r2SCAN gives Os diffusing by the vacancy mechanism in Ti2AlN (space group P63/mmc) (replacing aluminum, with an aluminum-site vacancy as its partner) a Bader charge of Os (in the lowest state) of -3.03 e, a magnetic moment of Os (in the lowest state) of 0 μB, a relaxation volume (in the lowest state) of -3.6 Å³, a shortest Os-Ti distance (in the lowest state) of 2.75 Å and a shortest Os-Al distance (in the lowest state) of 2.83 Å. r2SCAN gives the Os_N defect in TaN (tantalum mononitride) (space group P-6m2) a Bader charge of Os of -1.22 e, a magnetic moment of Os of 0 μB, a relaxation volume of 18.8 Å³, a shortest Os-Ta distance of 2.32 Å and a shortest Os-N distance of 2.67 Å. r2SCAN gives the Os_N defect in TiAlN2 (space group I41/amd) (chemically ordered alloy) a Bader charge of Os of -2.00 e, a magnetic moment of Os of 0 μB, a relaxation volume of 20.0 Å³, a shortest Os-Al distance of 2.20 Å, a shortest Os-N distance of 2.21 Å and a shortest Os-Ti distance of 2.23 Å. r2SCAN predicts that Os diffusing by the vacancy mechanism in Ni2Al3 (space group P-3m1) (replacing aluminum, with an aluminum-site vacancy as its partner) has a Bader charge of Os (at the transition state) of -1.17 e, a magnetic moment of Os (at the transition state) of 0 μB, a relaxation volume (at the transition state) of -4.8 Å³, a shortest Os-Ni distance (at the transition state) of 2.36 Å and a shortest Os-Al distance (at the transition state) of 2.53 Å.